Q: What does transition-state theory on rev-vdW-DF2//r2SCAN+rVV10 (no better than guessing on published processes) give for the initial uptake of MoO2Cl2 after the inhibitor butanal (100 Pa; a full layer wherever it stays) on clean molybdenum (110) versus OH-terminated amorphous TiO<sub>2</sub> (4.1 OH/nm²) (P<sub>prec</sub> = 10 Pa) (remark: this method missed its lab check on sticking probabilities; first steps on ideal surfaces, not a film's selectivity; one patch of a glass that a learned potential made; this approach missed its lab check on selectivity; uptake on Mo(110) is rough; uptake on TiO2 is rough)?
A: The log10 of the uptake rate on Mo(110) over that on TiO2 (250 °C) is -13.5 and the log10 of the uptake rate on Mo(110) over that on TiO2 (400 °C) is -11.2.